{"compound": "Al3LuLa2O9", "space_group": "Cmmm", "method": "r²SCAN", "hole eff. mass (directional harmonic avg.) [m_e]": 0.880}
{"compound": "AlBN2", "space_group": "P-6m2", "system": "under 1 GPa", "method": "PBE+D3(BJ)", "volumetric strain [%]": -3.617}